{"formula": "titanium at a Σ = 19 (331)[1-10] symmetrical tilt boundary in an fcc aluminum bicrystal", "case": "solute at the most compressed Al site of the GB, 1 atom per 0.87 nm²", "xc": "r²SCAN", "remark": "this method missed its lab check; may depend on the cell's size", "segregation energy from a substitutional site in bulk Al (negative if bound) [eV]": -0.08}